DFT results

DFT-PBE predicts that the (0001) facet of LiHg₃ [P6₃/mmc] (4.8 Å film) has a work function of 3.7 eV.

DFT (LDA) gives SnSTe [P3m1] a density of states within about 0.2 eV of the Fermi level of 0.347 states/eV per atom.

WC predicts that the (010) facet of Ni₂Pd₃PtSi₃ [Amm2] (21.1 Å film) has a work function of 4.6 eV.

DFT-PBE predicts that ZrCdSb₂ [P3m1] has a formation energy of -0.1 eV/atom.

DFT-PBE predicts that CrSi2 [I4/mmm] (remark: doubtful) has a density of states within about 0.2 eV of the Fermi level of 0.099 states/eV per atom.

Measurements on Al (fcc, Fm-3m) find a mean surface energy of 1.1 J/m². DFT-PBE gives the (10-10) surface of dhcp Al [P63/mmc] (4.9 Å film) a surface energy of 0.8 J/m2.

In experiments on CdTe (F-43m), the ionisation energy is 5.8 eV. DFT (LDA) predicts that the (101̄0) facet of wurtzite CdTe [P6₃mc] (12.1 Å film) has an ionization energy of 5.5 eV.

PBE+D3(BJ) predicts that neutral zinc on the magnesium site (ZnMg) in Zn₂MgO₃ [Cmc2₁] (24-atom cell, from the pure elements) (remark: doubtful: it includes the strain energy of another functional's geometry) has a formation energy of 2.6 eV.

DFT-PBEsol gives a neutral missing arsenic atom (VAs) (site 6 of 6) in Al₅GaAs₆ [P3m1] (36-atom cell, from the pure elements) a formation energy of 3.7 eV.

Experiment gives HfSiO4 (amorphous) a band gap of 6.0 eV. rSCAN predicts that HfSiO4 [F-43m] has a computed widest gap near the Fermi level of 5.293 eV and a computed gap between filled and empty levels of 5.293 eV.

DFT-PBE predicts that a thin film exposing the (111) face of CdF₂ (about 10 Å thick, with Cl for the outermost F) has an ionization energy of 8.2 eV.

MACE-MPA-0 (machine-learned potential) gives the (100) facet of TiWSi₂ [Imm2] (4.6 Å film) a surface energy of 2.0 J/m2.

DFT-PBEsol predicts that the (010) facet of PdPtTe₄ [C2/m] (8.1 Å film) has a surface energy of 0.8 J/m2.

PBE+D3(BJ) predicts that a sheet of PtS2 [P-3m1] (1 layer) has an electron affinity of 4.6 eV.

DFT-PBEsol predicts that a neutral missing nitrogen atom (VN) (site 3 of 4) in MoWN₂ [P3m1] (32-atom cell) has a mean outward shift of the defect site's first shell of neighbours of -0.009 Å and a largest shift of a host atom of 0.063 Å.

DFT (LDA) gives the (110) facet of zircon-type BNbO₄ (8.7 Å film) a surface energy of 1.8 J/m2.

DFT-PBE predicts that the (100) facet of epsilon-Ti₂N [P4₂/mnm] (9.9 Å film) has a work function of 3.3 eV.

hybrid DFT (HSE06) predicts that the (010) facet of VNbO₅ [Cm] (7.4 Å film) has a computed band gap of 3.4 eV.

DFT (LDA) predicts that a sheet of TaSe2 [P63/mmc] (1 layer) has a formation energy of -0.8 eV/atom.

rSCAN predicts that hexagonal close-packed Zn has a density of states within about 0.4 eV of the Fermi level of 0.194 states/eV per atom.

r²SCAN+rVV10 predicts that the (110) facet of FeV [Pm3̄m] (4.0 Å film) (remark: doubtful: it includes the strain energy of another functional's geometry) has a surface energy of 2.7 J/m2.

TPSS predicts that Sn₂Mn₆YGe₄ [P6̄m2] has a net magnetic moment of 0.9 μB/atom.

MACE-MPA-0 (machine-learned potential) predicts that Nb4SiGe2Sn3 [Imm2] has a volume of 21 Å³/atom.

DFT-PBE predicts that the (112̄0) facet of Ga₄P₂AsSb [R3m] (4.1 Å film) has an ionization energy of 5.3 eV.

DFT (r2SCAN) gives the (100) facet of AgInTe₂ [P4̄2₁m] (7.3 Å film) (remark: doubtful: it includes the strain energy of another functional's geometry) a surface energy of 0.0 J/m2.

PET-OMat-S (machine-learned potential) predicts that MnCdSeTe [R3m] (remark: not the ground state) has a shear modulus (Hill average) of 12.21 GPa, a Young's modulus (Hill average) of 33.27 GPa, an elastic constant C11 of 61.78 GPa, an elastic constant C12 of 34.12 GPa, an elastic constant C13 of 26.93 GPa and an elastic constant C33 of 63.09 GPa.

DFT-PBE gives the (001) surface of rock-salt HfN [Fm-3m] (11.3 Å film) a density of states within about 0.2 eV of the Fermi level of 0.323 states/eV per atom.

DFT (LDA) predicts that NiPtSi₂ [Pmc2₁] has a formation energy of -0.7 eV/atom.

MACE-MPA-0 (machine-learned potential) gives InBAsP [I2₁2₁2₁] a volume of 19 Å³/atom.

HSE06+D3(BJ)-ATM gives a neutral In-on-P antisite (site 1 of 5) in In4GaP5 [Cm] (30-atom cell) (remark: doubtful) a net spin moment of the cell of 0.500 μB and a largest spin moment on one atom of 0.033 μB.

hybrid DFT (HSE06) gives the (112̄0) facet of AlIn₂SbAs₂ [P3m1] (8.7 Å film) an ionization energy of 5.3 eV.

DFT-PBEsol gives the (112̄0) facet of AlGaInAs₃ [P3m1] (6.2 Å film) a surface energy of 0.7 J/m2.